Simulation summary

Lu(OH)2Cl in P21/m
functional: r2SCAN+rVV10
field gradient Vzz (Lu): 16.0 ×10²¹ V/m²
field gradient's asymmetry (Lu): 0.04
quadrupole coupling size (Lu): 1348 MHz
highest NQR line (Lu): 289 MHz
field gradient Vzz (Cl): -5.50 ×10²¹ V/m²
field gradient's asymmetry (Cl): 0.52

Sc3Ni3In in Cmcm
functional: r²SCAN
field gradient Vzz (In): 20.3 ×10²¹ V/m²
field gradient's asymmetry (In): 0.40
quadrupole coupling size (In): 379 MHz
highest NQR line (In): 62.3 MHz